Calculated properties

thermal ALD of MoSi2 on Mo/Si-terminated tetragonal MoSi2(110) from Mo(CO)6, then Si2Cl6, then H2, doses: 10 Pa for 2 s then 100 Pa for 10 s then 100 Pa for 10 s, with 5 s purges; a mean-field microkinetic model on r²SCAN+rVV10//rev-vdW-DF2 (worse than guessing on published processes) (remark: this model missed its lab check; growth from the precursor alone may be false; the model has no sink for the precursor's carbon, so any that stays limits growth; some by-products' volatility is assumed; unlimited, CVD-like growth from an endless supply of gas, with solid C favoured; the amount may depend on the film's assumed reach; the precursor alone deposits more if its residues can form a compound); net Mo growth per cycle (400 °C): 37 atoms/nm²; net Si growth per cycle (400 °C): 74 atoms/nm²